First-principles data

1. Cd$_2$HgSeTe$_2$ [P3m1], substitutional Cl impurity at the Se site (Cl$_{Se}$) (site 1 of 2), 1 out of 6: PBEsol substitution energy 0.2 eV
2. ScFeC$_2$ [P4/nmm], substitutional Ni impurity at the Fe site (Ni$_{Fe}$), 1 out of 8: HSE06 (remark: doubtful: it includes the strain energy of another functional's geometry) substitution energy -0.3 eV